Computed values

A neutral selenium monovacancy (V_Se) (site 2 of 4) in Pt1 Se1 Te1 (space group P3m1) (36-atom supercell, referenced to the pure elements) was studied in rVV10, where its E_form equals 1.64 eV.

Substitutional selenium on the carbon site (Se_C) in Zr3AlC2 MAX phase (1 in every 12 substituted) was studied in TM, where its mean density of states in a window of roughly ±0.4 eV centred on E_F equals 0.315 states/eV per atom.

Within PBEsol, B5PAs3Sb (space group R3m) is found to have a bulk modulus B of 135 GPa.

manganese aluminum (MnAl) (space group Pm-3m) was studied in r²SCAN-L, where its mean density of states in a window of roughly ±0.4 eV centred on E_F equals 0.939 states/eV per atom, its spin polarisation near the Fermi level equals -72.09 % and its maximum local spin moment equals 1.962 μ_B. In experiments on MnAl (τ, P4/mmm), the ordered moment is 1.94 μB (for Mn).